| Compound | Space group | Theory | VB spin splitting [meV] | k-linear spin-splitting coefficient of the valence band [eV Å] | Magnitude of the conduction-band spin splitting [meV] | Conduction-band spin-splitting coefficient α [eV Å] |
|---|---|---|---|---|---|---|
| Sr3MgGe2O8 | P-3m1 | r2SCAN + SOC | 0.00 | 0.00 | 0.00 | 0.00 |